First-principles data

Calculations on Ge5Si4C (Imm2, no. 44) with r2SCAN meta-GGA yield a volume per atom of 19 A^3/atom. Calculations on FeLuGe2 (Cmcm, no. 63) (-1.5% biaxial strain parallel to (001)) with HSE06 hybrid DFT yield a calculated band gap Eg of 0.0 eV. With PET-OMat-S (machine-learned potential), we obtain for Y3AlN (Pm-3m) a GH of 68.31 GPa, an E_VRH of 161.4 GPa, a second-order elastic constant C11 of 180.1 GPa, a second-order elastic constant C12 of 36.70 GPa, a second-order elastic constant C44 of 66.14 GPa and a polycrystalline Poisson's ratio ν (Hill average) of 0.182. Calculations on Nb3B4 (Immm) (+2.4% uniaxial strain along [100]) with DFT (PBEsol) yield a DOS within ~0.2 eV of EF of 0.288 states/eV per atom, an E_strain of 8.930 meV atom⁻¹ and a stress along the uniaxial loading direction (positive for tension) of 11.61 GPa. With DFT (PBEsol), we obtain for Pd7Fe2Mn5 (P4/mmm, no. 123) (at the lattice parameters of Mn5Fe2Ni7) a DOS within ~0.4 eV of EF of 0.924 states/eV per atom, a DOS spin polarization near EF of -36.35 % and a maximum site-projected spin moment of 3.532 μB. With DFT (PBEsol), we obtain for HgZn5Se3Te3 (P3m1, no. 156) (under an applied pressure of 0.5 GPa) an electron effective mass m* of 0.05 m0. Calculations on InNi4Ga3 (R-3m) (+4.5% uniaxial strain along [11-20]) with r2SCAN meta-GGA yield a length of lattice vector c of 20.62 Å, a crystallographic density Dx of 8.944 g/cm^3, an avg. NN distance rNN of 2.453 Å, a minimum first-shell coordination distance d_min of Ga of 2.386 Å, a distance from Ga to its farthest first-shell neighbor of 2.604 Å and an avg. transverse strain εT of -1.724 %. With PET-OMat-S (machine-learned potential), we obtain for GaRu2La2Si (P4mm, no. 99) an enthalpy of formation of -0.6 eV atom⁻¹. With TM, we obtain for Bi-IV (Cmce, no. 64) ([010] axis strained uniaxially by -3%) a calculated band gap Eg of 0.0 eV. In experiments on Bi (phase not stated), the band gap is 0.8 eV (monolayer, planar honeycomb bonded to SiC(0001), topologically nontrivial gap). Calculations on Al3Ti5 (Cmmm, no. 65) with DFT (PBEsol) yield a calculated band gap Eg of 0.0 eV. Calculations on PbCu2SeS2 (Cc, no. 9) with SOGGA yield an enthalpy of formation of -0.2 eV atom⁻¹. Calculations on SnHgAg2S2Se2 (C2, no. 5) with B3PW91 yield a strong optical absorption onset E_onset at 10 μm⁻¹ of 2.141 eV, an optical reflectance for 589 nm light of 24.69 %, a refractive index at 589 nm of 2.895, an extinction coefficient k at 589 nm of 0.454, a refractive index at 193 nm of 2.172 and an extinction coefficient k at 193 nm of 1.271. With SevenNet-l3i5+D3(BJ) (machine-learned potential), we obtain for C6Cl4S4 (P2_1/c, no. 14) (remark: doubtful: it relaxed to a cell whose proportions differ from the given one's by over 8%) a volume per atom of 19 A^3/atom. With PET-OMAD-S (machine-learned potential), we obtain for Cs2NaZnF6 (Fm-3m) (+1% biaxial strain in the (111) plane) an E_strain of 0.674 meV atom⁻¹ and a mean in-plane stress σ∥ (positive = tensile) of 0.683 GPa. With r2SCAN meta-GGA, we obtain for ordered In0.5Ga0.5P0.75As0.25 (Pm, no. 6) (+1.5% (001) biaxial strain, out-of-plane dimension fixed) a calculated band gap Eg of 0.5 eV. With vdW-DF2, we obtain for RuIr5Ta2Si4 (I4/mmm, no. 139) a calculated band gap Eg of 0.0 eV. With optB86b-vdW, we obtain for ZrSO (Pnma, no. 62) a calculated lowest direct bandgap of 2.100 eV. Calculations on WNbNaO6 (P-42_1m, no. 113) with GLLB-SC (remark: doubtful) yield an electron effective mass m* of 2.36 m0. Calculations on NbHf2Se2Te4 (P3m1, no. 156) (+3% biaxial strain parallel to (0001)) with HSE06+D3(BJ) yield a DOS within ~0.2 eV of EF of 0.240 states/eV per atom. With DFT (PBEsol), we obtain for Heusler Co2MnGe (-3% biaxial strain parallel to (001)) (remark: doubtful: the average over energy may be far from the value at the Fermi level itself, and can even change the other way) a DOS within ~0.2 eV of EF of 0.394 states/eV per atom, a ⟨vF⟩ of 4.230 10⁵ m/s and a DOS spin polarization near EF of 55.19 %. With WC, we obtain for GeSc2Te4 (I-4, no. 82) (at the lattice parameters of GeIn2Te4) a directional harmonic mean hole mass ⟨1/mh*⟩⁻¹ of 0.738 m0. Calculations on NiAs-type BeTe (under an applied pressure of 5 GPa) with r2SCAN meta-GGA yield a volume per atom of 18 A^3/atom. With r2SCAN meta-GGA, we obtain for Ru2LuBP (Cmcm, no. 63) a DOS within ~0.2 eV of EF of 0.424 states/eV per atom, a GH of 73.03 GPa, an E_VRH of 195.1 GPa, a polycrystalline Poisson's ratio ν (Hill average) of 0.336, a speed of sound (longitudinal, polycrystalline) of 5.567 km s⁻¹ and a polycrystalline transverse sound velocity of 2.768 km s⁻¹. With r2SCAN+SOC, we obtain for CuZnAg8La10 (I4/mmm, no. 139) (remark: doubtful: it includes the strain energy of another functional's geometry) an enthalpy of formation of -0.3 eV atom⁻¹.